DFT results

| Formula | Symmetry | Case | Functional | Result |
|---|---|---|---|---|
| Ba<sub>3</sub>P (barium phosphide) | P-31m, no. 162 | - | r²SCAN+rVV10 | volumetric mass density 3.43 g/cc; signed distance to the hull of all other phases (positive above) 63 meV atom⁻¹; E<sub>coh</sub> 3.29 eV atom⁻¹; total density of states (TDOS) at E<sub>F</sub> 1.01 per eV per atom |
| Au2InGa3 | P-4m2 | - | r2SCAN | net spin moment 0.00 μB/atom |
| LaBiMgSiO6 | P21 | - | HSE06 | net spin moment 0.00 μB/atom |
| intermetallic Rh<sub>4</sub>ZnAl<sub>3</sub> | Im-3m, no. 229 | (211) surface plane | r2SCAN | surface energy per unit area 2.45 J/m^2 |
| ordered Zr<sub>0.25</sub>Ti<sub>0.75</sub>O<sub>2</sub> | P2/c, no. 13 | gap: HSE06, wavelength: 589, thickness: 500 | r²SCAN with independent particles and HSE06's gap | polarization-dependent absorption edge shift 0.06 eV; abs. coeff. (589 nm) 0.00 per μm; theoretical maximum solar cell efficiency for a film 500 nm thick 0.0 %; ε<sub>∞</sub> (IPA) 5.35; Abbe no. 24.6 |
| defect chalcopyrite HgGa<sub>2</sub>Se<sub>4</sub> | I-4, no. 82 | (103) surface plane | r²SCAN+rVV10 | surface energy per unit area 0.59 J/m^2 |
| In<sub>3</sub>SnO<sub>6</sub> (indium tin oxide) | R-3, no. 148 | (11-20) surface plane | r2SCAN | surface energy per unit area 0.58 J/m^2 |
| MgSeS | R3m, no. 160 | (01-12) surface plane | r²SCAN+rVV10 | surface energy per unit area 0.44 J/m^2 |
| Ba2CaMg2As2F4 | I4/mmm | gap: HSE06, wavelength: 193, thickness: 500 | r²SCAN with independent particles and HSE06's gap | polarization-dependent absorption edge shift 0.25 eV; abs. coeff. (193 nm) 118.04 per μm; theoretical maximum solar cell efficiency for a film 500 nm thick 3.4 %; ε<sub>∞</sub> (IPA) 5.09 |
| Hf<sub>4</sub>N<sub>3</sub>Se<sub>2</sub> | R-3m, no. 166 | - | r2SCAN | formation enthalpy -1.68 eV atom⁻¹ |
| HfTiNb2O6N2 | P-1 | - | r2SCAN | shear modulus 95 GPa; Young's modulus 251 GPa |
| intermetallic Re<sub>3</sub>Ni | Pm-3m, no. 221 | (111) surface plane, no spin | PBEsol | surface energy per unit area 2.82 J/m^2 |